Simulation summary

Q: What does ωB97X-D3(BJ) give for gaseous Hf(NMe2)3(NEtMe)⁺ (doublet, cation of: tris(dimethylamido)(ethylmethylamido)hafnium)?
A: The shortest distance from the central hafnium atom to a ligand nitrogen atom is 2.006 Å, the longest Hf(center)–N(ligand) distance is 2.257 Å, the smallest angle between two Hf–N bonds at the same Hf atom is 103 ° and the widest angle at hafnium between two Hf–N bonds is 115 °.

Q: What does PBEsol ΔSCF on r²SCAN+rVV10 geometries give for an O atom (in O3; bonded to 2 O) of reacted O3 (turned into CH3O3 (with CH3 from the slab, on Si)) on α-cristobalite SiO2(101) slab with 4.9 Si-bound CH3 per nm² of surface (0.61 nm⁻² coverage) (remark: not checked against measurements; other products may be lower; less sure, as electrons probably drifted into a level that the hole pulls down)?
A: The core-level O 1s binding-energy shift (relative to O bonded to 2 O in gaseous O3) is -7.26 eV.

Q: What does TASK on r²SCAN geometries give for 3C-SiC (F-43m) containing 1.8×10²¹ cm⁻³ of substitutional Bi_C (3.7% of the C sublattice) (neutral dopants arranged periodically, fixed undoped r2SCAN cell, without spin-orbit interaction) (remark: not checked against measurements)?
A: The rms electron–impurity matrix element times supercell volume at momentum transfer 0.96 Å⁻¹, 0.89 eV from the band edge is 170 eV Å³.

Q: What does r²SCAN+rVV10 give for one Cl2 molecule in amorphous carbon-doped silicon oxide (SiCOH) with a methyl/Si molar ratio of one third (represented by Si30C10O55H30) (at one cell's limiting aperture, a ring window of 9 Si and 9 O atoms, centered 2.11 Å from the closest atom of the undeformed glass, nearest contact Cl–O 2.58 Å) (remark: not checked against measurements; the glass is a bond-switching model; a lower path may be missing)?
A: The permeation barrier (highest point on the lowest-barrier path through the glass, relative to the free gas) is 0.83 eV, the diffusion activation energy ED (maximum along the most favourable pathway through the glass, measured from the most stable site) is 1.33 eV and the ZPE-corrected minus uncorrected permeation barrier is 0.04 eV.

Q: What does LDA on rescaled PBEsol geometries give for B-steps, running along a close-packed direction with triangular microfacets, on the (111) surface of CoSi2 (fluorite structure, unreconstructed, full Si-Co-Si trilayer termination, single-layer step on vicinal (331), terrace width 7.6 Å, second most stable edge in PBEsol at midpoint chemical potentials, lowest-coordinated edge atom 4-fold Si, 1 excess Si per period relative to bulk and terraces) (remark: rough, as it depends on the slab's thickness; such dipoles came out smaller than the few measured ones)?
A: The step dipole per period along the edge (positive values lower the work function) is -0.105 D.

Q: What does rev-vdW-DF2 give for the reaction Si3H8* → SiH3SiHSiH3* + H* on Ru/Si-terminated CsCl-type RuSi(110) precovered with 1.2 dmbd per nm² (1.7 nm² cell, dmbd: 2,3-dimethylbutadiene) (remark: the surface itself rearranges)?
A: The dTS(Si-H), breaking bond is 2.28 Å, the magnitude of the imaginary vibrational wavenumber at the saddle point, slab kept rigid is 124 cm⁻¹, the net Bader charge of the adsorbate at the transition state is 0.10 e and the zero-point energy correction to the forward activation energy is -0.05 eV.

Task: estimate the r²SCAN-D4//ωB97X-D3(BJ) result for the gas-phase dissociative electron attachment e⁻ + AlCl2(OH2) → AlCl(OH2)⁻ (as loosely held pieces) + Cl (remark: not checked against measurements).
Answer: thermodynamic energy threshold E_thr at 0 K 3.44 eV

Q: What does HSE06-D3//r²SCAN+rVV10 give for atomic F adsorbed on bare bixbyite In2O3(111) (coverage 0.56 per nm²) (remark: not checked against measurements)?
A: The E_slab+ads − E_slab − E_ads,free is -2.56 eV and the Ead referenced to 0.5 F2 is -1.78 eV.

Task: estimate the r²SCAN+rVV10 result for the reaction In-O + H2O → In-OH + H-O of one molecule with one In-O bond in non-crystalline InGaZnO4 (single 2.12 Å bond chosen for low ETS, 6 O around the attacked In, 1 Zn and 2 In around the leaving O, whose other bonds make 116° and 138° with this one) (remark: this method missed its lab check on reaction energies; a learned potential made the glass; other bonds change too; the search is unsure in glasses with a metal; the attacked bond doesn't fully break).
Answer: reaction energy relative to the gas-phase molecule and the pristine glass (negative = exothermic) -0.55 eV

Task: estimate the GGA-PBEsol result for interstitial H at the Σ3 (112)[1-10] symmetric tilt grain boundary in RhAl with the CsCl structure (one impurity atom per 0.87 nm²) (remark: not checked against measurements).
Answer: most negative segregation energy from an interstitial site in bulk RhAl (negative if segregation is favoured) -0.97 eV

Task: estimate the transition-state theory on ωB97M-V//r²SCAN+rVV10 result for the reaction O-[C4H12NSi]* + Mo(NtBu)2(NMe2)2 → O-Mo(NtBu)2(NMe2)* + [C4H12NSi]NMe2 (Mo(NtBu)2(NMe2)2 = bis(tert-butylimido)bis(dimethylamido)molybdenum) at a full inhibitor layer of bis(dimethylamino)dimethylsilane (bound by SiMe2(NMe2)2 + H* → SiC4H12N* + C2H7N; 1.8 per nm²) on a-Al2O3 slab with 7.2 surface OH per nm² (cell footprint 1.11 nm², gas pressure set to 10 Pa) (remark: not checked against measurements; a higher saddle may lie on the way; an unconfirmed saddle; crowded by its periodic images; one patch of a glass that a learned potential made; the slab has a lower form; with estimated vibrations).
Answer: decadic logarithm of the rate coefficient in s⁻¹ for reaction out of the adsorbed state at 250 °C -21.5

Task: estimate the harmonic transition-state theory on r²SCAN+rVV10//rev-vdW-DF2 result for the loss of one H atom from adsorbed MoH(CO) to the Mo(110) surface, leaving Mo(CO)* and H* (remark: the same calculation in rev-vdW-DF2 missed its lab check on barriers).
Answer: log10(k1/s⁻¹), forward step, T = 200 °C 8.7, log10(k1/s⁻¹), forward step, T = 300 °C 9.5, log10(k1/s⁻¹), forward step, T = 400 °C 10.1 and log10 of the reverse reaction rate per site in s⁻¹ at unit coverages and 300 °C 11.4

Q: What does GGA-PBEsol give for wurtzite Al0.67Sc0.33N with B on 8.33% of the cation sites ((0001) film at -3% biaxial strain, one quasi-random Al28Sc16B4N48 cell, uniform polarization reversal through the layered hexagonal structure) (remark: not checked against measurements)?
A: The ferroelectric switching barrier is 304.0 meV per formula unit and the total energy change on polarization reversal with the dopant configuration frozen is 13.7 meV per formula unit.

Q: What does harmonic transition-state theory on rev-vdW-DF2 give for the decomposition of HCN* to CH* + N* on the Mo/N-terminated (001) surface of β-Mo2N (remark: this method missed its lab check on barriers)?
A: The log10(k1/s⁻¹), forward step, T = 200 °C is -5.2, the log10(k1/s⁻¹), forward step, T = 300 °C is -2.0, the log10(k1/s⁻¹), forward step, T = 400 °C is 0.3, the log10 of the reverse reaction rate per site in s⁻¹ at unit coverages and 300 °C is -10.8 and the log10 of the reactive sticking coefficient at 300 °C is 0.0.

Q: What does ωB97M-V//ωB97X-D3(BJ) give for gas-phase elimination of the NH2⁻ anion from InCl(NH2)2⁻ to leave InCl(NH2) (remark: not checked against measurements)?
A: The fragmentation energy at 0 K is 3.44 eV.

Task: estimate the CCSD(T)//ωB97X-D3(BJ) result for the gas-phase dissociative ionization e⁻ + AlMe(NHtBu) → AlMe⁺ + NHtBu + 2 e⁻ (remark: not checked against measurements).
Answer: thermodynamic energy threshold E_thr at 0 K 10.55 eV

Q: What does ωB97M-V/SMD//B3LYP-D4 give for the aqueous reaction H2O + P(O)(OH)2(OP(O)(OH)2) → H3PO4 + H3PO4 (undissociated molecules at 1 mol/L in pure water, no explicit solvent) (remark: checked against only a few measurements)?
A: The change in Gibbs energy on reaction at 25 °C is -27.7 kJ mol⁻¹ and the electronic energy change of the reaction is -11.7 kJ mol⁻¹.

Q: What does rev-vdW-DF2//r²SCAN+rVV10 give for the etch step F2(g) → 2 F (near the surface, with no covalent bond to it), with none of the surface's bonds parted (the first reaction of F2 near the Si-N back bond of (*N)2SiF2; once the site has reacted with 1 HF; the site also has a dative bond to *NH2) on β-Si3N4(0001) with surface densities of 6.0 NH2/nm² and 6.0 NH/nm² (A = 1.50 nm² per surface cell) (remark: not checked against measurements; its electronic state is in doubt)?
A: The energy change from the separated reactants to the product is -1.60 eV.

Q: What does ωB97M-V/C-PCM//B3LYP-D4 give for Zr-O bond scission by aqueous OH⁻ in Zr(OH)3-OSi(OH)3 (a model cluster for Zr silicate) (3 additional explicit water molecules, 1 M etchant, hydrolysis) (remark: this method missed its lab check; the change with temperature is unreliable; the metal has fewer neighbors than in many solids, so may react far more easily than its film; the metal may hold too few waters; ωB97M-V's barriers on metals are below measured ones; forms with a further bridge, which can be much lower, were left out)?
A: The log₁₀(k_TST/s⁻¹) per bond (80 °C, [etchant] = 1 M) is 4.5.

Task: estimate the HSE06 ΔSCF on r²SCAN geometries result for an O atom (neighbours Ga at 1.79 Å (which has 4 O), Ga at 1.79 Å (4 O), Zn at 2.39 Å (5 O); 2.58 Å from the defect) at an O vacancy holding one H (charge +1; as H on metal; the missing O was bonded to 1 Ga and 3 Zn; nearest metals Zn at 1.8 Å, Zn at 1.9 Å, Zn at 2.3 Å, Ga at 2.8 Å and Zn at 3.3 Å) in non-crystalline In–Ga–Zn oxide with [In]:[Ga]:[Zn] = 1:3:6 (remark: not checked against measurements; a learned potential made the glass; without the cell's charged background, about 0.2 eV higher per unit of positive charge).
Answer: O 1s chemical shift in binding energy, referenced to the average of all O sites in the defect-free film 0.34 eV

Task: estimate the optB86b-vdW result for monolayer BN on a polar monolayer of CuBiP2Se6 (√7×√7 on 1×1 cells, rotated by 19°, the polar layer strained to fit, the polar layer's dipole towards BN, which lies on its side with the Cu) (remark: not checked against measurements).
Answer: interlayer binding energy Eb 19.30 meV/Å², spacing of the atomic planes bounding the van der Waals gap 3.410 Å and electrostatic potential difference (top vacuum minus bottom vacuum) 0.485 V

Q: What does ωB97M-V//ωB97X-D3(BJ) give for gaseous (CH3)2CNHNH2 (remark: not checked against measurements)?
A: The adiabatic electron affinity (anion is a weakly bound complex of fragments) is 1.48 eV.

Q: What does scalar-relativistic Hartree-Fock give for an isolated F⁰–Cl⁰ atom pair (lowest electronic state found, head-on collision, vs. center-of-mass energy) (remark: not checked against measurements)?
A: The turning-point distance for a collision energy of 1 eV is 1.361 Å, the turning-point distance for a collision energy of 3 eV is 1.270 Å, the turning-point distance for a collision energy of 10 eV is 1.121 Å, the turning-point distance for a collision energy of 30 eV is 0.952 Å, the turning-point distance for a collision energy of 100 eV is 0.752 Å and the turning-point distance for a collision energy of 300 eV is 0.565 Å.

Task: estimate the B3LYP-D4/C-PCM with no outer waters result for aqueous C6H9NO6 (singlet, protonated at amine N and carboxyl O ×2; ligand, in any protonation state: nitrilotriacetate).
Answer: highest normal-mode frequency (harmonic) 3686 cm⁻¹

Q: What does DD-RSH-CAM give for Ir on Sn's site in rutile SnO2 [P42/mnm] (remark: a charge may not be stable; the carriers may be the host's own)?
A: The upper limit of the stable charge-state range is 3 e.

Task: estimate the r²SCAN+rVV10 result for HfO2 in the tetragonal P42/nmc structure with Nd replacing 12.5% of the cations, charge-balanced by vacancies on 3.12% of the O sites (zero stress, one Hf28Nd4O62 special quasirandom structure (SQS)) (remark: the tetragonal cell is distorted, and is tetragonal only on average; the cell is held, and may deform if free).
Answer: effective polar phonon frequency 199 cm⁻¹

Task: estimate the GGA-PBEsol result for the band of the Ge-H stretch of GeH bonded to three Ge (one mode per cell) at the reacting site before the step GeH3(g) + H* → GeH4(g) (at a surface Ge atom) on Ge(111) with a chemisorbed hydrogen overlayer (A_cell = 1.2 nm²).
Answer: harmonic vibrational wavenumber ν̃ 1984 cm⁻¹

Task: estimate the r2SCAN meta-GGA result for Al on Ru's site at the I1 stacking fault on (0001) in Ru [P63/mmc].
Answer: Bader charge of Al at the site nearest the fault plane 1.97 e, distance between aluminum and its closest atom, for Al on the site nearest the fault plane 2.683 Å, Q_Bader(Al), far from the fault 2.06 e, nearest-neighbor distance of Al far from the fault 2.658 Å and relaxation volume far from the fault 0.7 Å3

Q: What does PBE0-D3(BJ) give for the gas-phase reaction PH2(iPr) → PH3 + propene (remark: not checked against measurements)?
A: The reaction enthalpy at 298 K is 102.5 kJ mol⁻¹ and the ΔS of reaction at T = 298 K and p = 1 bar is 152 J/(mol K).

Task: estimate the HSE06 on r²SCAN geometries result for an O atom (bonded to 2 In and 2 Zn; 3.30 Å from the defect) at an O vacancy (charge +2; the missing O was bonded to 2 In and 2 Zn; nearest metals Zn at 2.3 Å, In at 2.5 Å, Zn at 2.6 Å, In at 3.1 Å and In at 3.3 Å) in non-crystalline In–Ga–Zn oxide with [In]:[Ga]:[Zn] = 4:2:3 (remark: such values missed their lab check; a learned potential made the glass).
Answer: ¹⁷O quadrupolar coupling constant C_Q -1.32 MHz

Task: estimate the a collision-limit estimate on PBE0-D3(BJ) result for the gas-phase reaction SeMe → Se + Me (remark: not checked against measurements).
Answer: upper-limit estimate of log10(k∞ / s⁻¹) at T = 200 °C -13.4, upper-limit estimate of log10(k∞ / s⁻¹) at T = 300 °C -8.2 and upper-limit estimate of log10(k∞ / s⁻¹) at T = 400 °C -4.6

Q: What does r2SCAN meta-GGA give for Mg migration by the vacancy mechanism in RuAl [Pm-3m] (on Al's site, paired with a vacancy of Al) (remark: not checked against measurements; a structure wasn't relaxed in its final electronic state; an upper bound; activation energies built on it missed their lab check)?
A: The barrier to long-range 3D migration is 3.51 eV and the peak energy of the highest impurity–vacancy exchange step, measured from the most strongly bound impurity–vacancy pair is 3.34 eV.